Computed values

Compound & Space group & Functional & Result \\
\hline
Br2Cl4Rb2Rh & I4/mmm, #139 & r²SCAN+rVV10 & electrons per atom (filled shells, Rb 4p) 6.0; band centre from the Fermi level (filled shells, Rb 4p) -9.03 eV; electrons per atom (filled shells, Rh 4d) 7.5; band centre from the Fermi level (filled shells, Rh 4d) -2.70 eV; electrons per atom (filled shells, Br 4p) 5.3; band centre from the Fermi level (filled shells, Br 4p) -1.67 eV \\
Na2C2O4N8·3H2O & C2, #5 & DFT (r2SCAN) & electrons per atom (filled shells, H 1s) 0.4; band centre from the valence band top (filled shells, H 1s) -7.44 eV \\
C16H10CdCl2N10S2 & P-1 & r²SCAN+rVV10 & electrons per atom (filled shells, Cd 4d) 10; band centre from the valence band top (filled shells, Cd 4d) -6.85 eV; electrons per atom (filled shells, C 2p) 2.5; band centre from the valence band top (filled shells, C 2p) -5.16 eV; electrons per atom (filled shells, N 2p) 3.4; band centre from the valence band top (filled shells, N 2p) -4.33 eV \\
CoGe & P6/mmm & DFT (r2SCAN) & electrons per atom (filled shells, Co 3d) 8.0; band centre from the Fermi level (filled shells, Co 3d) -1.91 eV; electrons per atom (filled shells, Ge 4s) 1.5; band centre from the Fermi level (filled shells, Ge 4s) -9.27 eV; electrons per atom (filled shells, Ge 4p) 2.8; band centre from the Fermi level (filled shells, Ge 4p) -4.15 eV \\
Ge2Mg2NiPd & Ibam, #72 & DFT (r2SCAN) & electrons per atom (filled shells, Ni 3d) 8.9; band centre from the Fermi level (filled shells, Ni 3d) -2.09 eV; electrons per atom (filled shells, Pd 4d) 9.4; band centre from the Fermi level (filled shells, Pd 4d) -3.81 eV; electrons per atom (filled shells, Ge 4s) 1.6; band centre from the Fermi level (filled shells, Ge 4s) -8.94 eV \\
CsNaS & P4/nmm, #129 & r²SCAN+rVV10 & electrons per atom (filled shells, Cs 5p) 5.9; band centre from the valence band top (filled shells, Cs 5p) -8.25 eV; electrons per atom (filled shells, S 3p) 5.4; band centre from the valence band top (filled shells, S 3p) -0.57 eV \\
B2Ir2LaN & I4/mmm, #139 & DFT (r2SCAN) & electrons per atom (filled shells, La 5d) 1.7; band centre from the Fermi level (filled shells, La 5d) -3.59 eV; electrons per atom (filled shells, La 4f) 0.2; band centre from the Fermi level (filled shells, La 4f) -2.59 eV; electrons per atom (filled shells, Ir 5d) 7.9; band centre from the Fermi level (filled shells, Ir 5d) -3.26 eV \\
Ag4Mg5Pd & P4/mmm, #123 & DFT (r2SCAN) & electrons per atom (filled shells, Pd 4d) 9.7; band centre from the Fermi level (filled shells, Pd 4d) -3.11 eV; electrons per atom (filled shells, Ag 4d) 9.9; band centre from the Fermi level (filled shells, Ag 4d) -5.36 eV \\
Ni2O5Zn & Pmmn, #59 & r²SCAN+U+rVV10 & electrons per atom (filled shells, Zn 3d) 9.9; band centre from the Fermi level (filled shells, Zn 3d) -6.03 eV; electrons per atom (filled shells, Ni 3d) 8.1; band centre from the Fermi level (filled shells, Ni 3d) -3.57 eV; electrons per atom (filled shells, O 2p) 4.8; band centre from the Fermi level (filled shells, O 2p) -4.24 eV \\
Sr2Zn(OH)6 & P21/c & DFT (r2SCAN) & electrons per atom (filled shells, Zn 3d) 10; band centre from the valence band top (filled shells, Zn 3d) -4.03 eV; electrons per atom (filled shells, O 2p) 5.2; band centre from the valence band top (filled shells, O 2p) -2.66 eV; electrons per atom (filled shells, H 1s) 0.3; band centre from the valence band top (filled shells, H 1s) -5.51 eV \\
ordered Hf0.5Zr0.5CuGe2 & P4mm, #99 & DFT (r2SCAN) & electrons per atom (filled shells, Hf 5d) 3.2; band centre from the Fermi level (filled shells, Hf 5d) -2.58 eV; electrons per atom (filled shells, Zr 4d) 3.2; band centre from the Fermi level (filled shells, Zr 4d) -2.25 eV; electrons per atom (filled shells, Cu 3d) 9.7; band centre from the Fermi level (filled shells, Cu 3d) -3.37 eV \\
AlLaRh2Ti & I-4m2, #119 & DFT (r2SCAN) & electrons per atom (filled shells, Rh 4d) 8.4; band centre from the Fermi level (filled shells, Rh 4d) -3.02 eV; electrons per atom (filled shells, Al 3p) 2.1; band centre from the Fermi level (filled shells, Al 3p) -3.13 eV \\
CdF8Na2Tl & Pmmm, #47 & DFT (r2SCAN) & electrons per atom (filled shells, F 2p) 5.6; band centre from the Fermi level (filled shells, F 2p) -1.45 eV \\
C4H17MnN3O10S & P-1, #2 & r²SCAN+U+rVV10 & electrons per atom (filled shells, C 2p) 2.4; band centre from the valence band top (filled shells, C 2p) -5.77 eV; electrons per atom (filled shells, O 2p) 5.0; band centre from the valence band top (filled shells, O 2p) -4.95 eV; electrons per atom (filled shells, S 3p) 1.2; band centre from the valence band top (filled shells, S 3p) -7.56 eV \\
Ir4PdGa5 & P4/mmm & DFT (r2SCAN) & electrons per atom (filled shells, Ga 4p) 2.1; band centre from the Fermi level (filled shells, Ga 4p) -5.23 eV \\
AsLa5Sn2 & I4/mcm, #140 & DFT (r2SCAN) & electrons per atom (filled shells, La 5d) 2.2; band centre from the Fermi level (filled shells, La 5d) -1.59 eV; electrons per atom (filled shells, La 4f) 0.1; band centre from the Fermi level (filled shells, La 4f) -1.30 eV; electrons per atom (filled shells, Sn 5s) 1.3; band centre from the Fermi level (filled shells, Sn 5s) -7.23 eV \\
BaSi4O9 & P-6c2 & DFT (r2SCAN) & electrons per atom (filled shells, Ba 5p) 5.9; band centre from the valence band top (filled shells, Ba 5p) -10.59 eV; electrons per atom (filled shells, Si 3p) 0.9; band centre from the valence band top (filled shells, Si 3p) -5.25 eV; electrons per atom (filled shells, O 2p) 5.2; band centre from the valence band top (filled shells, O 2p) -3.20 eV \\
Li8ThO6 & R-3 & DFT (r2SCAN) & electrons per atom (filled shells, Th 6d) 1.6; band centre from the valence band top (filled shells, Th 6d) -2.31 eV; electrons per atom (filled shells, Th 5f) 0.7; band centre from the valence band top (filled shells, Th 5f) -1.07 eV; electrons per atom (filled shells, O 2p) 5.2; band centre from the valence band top (filled shells, O 2p) -1.38 eV \\
HfNa2S2Se & C2/m, #12 & DFT (r2SCAN) & electrons per atom (filled shells, Hf 5d) 2.5; electrons per atom (filled shells, Se 4p) 4.9; band centre from the valence band top (filled shells, Se 4p) -1.61 eV; electrons per atom (filled shells, S 3p) 4.9; band centre from the valence band top (filled shells, S 3p) -2.11 eV \\
Rb2TlLaBr6 & P21/c & r²SCAN+rVV10 & electrons per atom (filled shells, Rb 4p) 6.0; band centre from the valence band top (filled shells, Rb 4p) -9.43 eV; electrons per atom (filled shells, Tl 6s) 1.9; band centre from the valence band top (filled shells, Tl 6s) -3.19 eV; electrons per atom (filled shells, Tl 6p) 0.8; electrons per atom (filled shells, La 5d) 1.6 \\
La2Rh3Si & R-3m, #166 & DFT (r2SCAN) & electrons per atom (filled shells, La 5d) 2.2; band centre from the Fermi level (filled shells, La 5d) -2.98 eV; electrons per atom (filled shells, La 4f) 0.3; band centre from the Fermi level (filled shells, La 4f) -2.16 eV; electrons per atom (filled shells, Rh 4d) 8.3; band centre from the Fermi level (filled shells, Rh 4d) -2.70 eV \\
Co2Ir5Ni2 & C2/m, #12 & DFT (r2SCAN) & electrons per atom (filled shells, Co 3d) 7.6; band centre from the Fermi level (filled shells, Co 3d) -2.81 eV; electrons per atom (filled shells, Ni 3d) 8.7; band centre from the Fermi level (filled shells, Ni 3d) -2.24 eV; electrons per atom (filled shells, Ir 5d) 7.9; band centre from the Fermi level (filled shells, Ir 5d) -3.74 eV \\
CeCs3Se6Y2 & C2/m, #12 & r²SCAN+rVV10 & electrons per atom (filled shells, Se 4p) 4.9; band centre from the valence band top (filled shells, Se 4p) -2.75 eV \\
In3La4Pd & P4/mmm, #123 & DFT (r2SCAN) & electrons per atom (filled shells, La 5d) 2.1; band centre from the Fermi level (filled shells, La 5d) -1.79 eV; electrons per atom (filled shells, La 4f) 0.1; band centre from the Fermi level (filled shells, La 4f) -1.30 eV; electrons per atom (filled shells, Pd 4d) 9.2; band centre from the Fermi level (filled shells, Pd 4d) -3.24 eV \\